DFT results

Within DFT (r2SCAN), a Ga atom (bonded to 5 O; 3.94 Å from the defect) at an O vacancy (charge 0; the missing O was bonded to 2 In and 1 Ga; nearest metals In at 1.5 Å, In at 2.0 Å, Ga at 2.9 Å, Ga at 3.2 Å and In at 3.2 Å) in amorphous InGaZnO4 of low density (5.53 g/cm³) (remark: such values missed their lab check; a learned potential made the glass) is found to have a quadrupole coupling C_Q of ⁷¹Ga of 22.5 MHz and a field-gradient asymmetry η of 0.83.